First-principles data

Crystal & Case & Theory & Remark & Defect-induced shift of the same atom's O K-edge onset [eV] & Shift of the intensity-weighted mean energy of the O K-edge absorption vs. the same atom with the defect absent [eV] \\
\hline
low-density amorphous InGaZnO4 (5.24 g/cm³) & O atom (neighbours Zn at 1.87 Å (which has 3 O), Zn at 1.98 Å (4 O), Zn at 2.08 Å (4 O), In at 2.20 Å (3 O); 2.55 Å from the defect) at an O vacancy (charge 0; the missing O was bonded to 3 In and 1 Zn; nearest metals In at 1.5 Å, In at 2.0 Å, Zn at 2.8 Å, In at 2.8 Å and In at 3.3 Å) & r2SCAN with half a core hole & such values missed their lab check; a learned potential made the glass & 0.07 & -0.11 \\